Simulation summary

According to transition-state theory on ωB97M-V//r2SCAN+rVV10, the reaction O-H* + Ru(EtCp)(dmpd) → O-Ru(EtCp)* + Hdmpd (Ru(EtCp)(dmpd) = (2,4-dimethylpentadienyl)(ethylcyclopentadienyl)ruthenium) at a full inhibitor layer of acetic acid (bound by AcOH + OH* → C2H3O2* + H2O; 3.4 per nm²), less one molecule per cell, on amorphous SiO2 with 4.1 OH per nm² (1.45 nm² cell, gas at 10 Pa) (remark: not checked against measurements; one patch of a glass that a learned potential made; the slab has a lower form; with estimated vibrations) has an activation energy of the reaction from the adsorbed state, from the local Arrhenius slope at 250 °C of 1.54 eV, a decadic logarithm of the rate coefficient in s⁻¹ for reaction out of the adsorbed state at 250 °C of -1.2, a log10 of the rate constant of the reverse reaction in s⁻¹ at 250 °C of 3.4, a kB T² d ln k_des/dT for the gaseous product at 250 °C of 1.26 eV, a log10 of the desorption rate constant of the gaseous product in s⁻¹ at 250 °C of 7.5 and a log10 of the reaction probability at 250 °C of -12.7.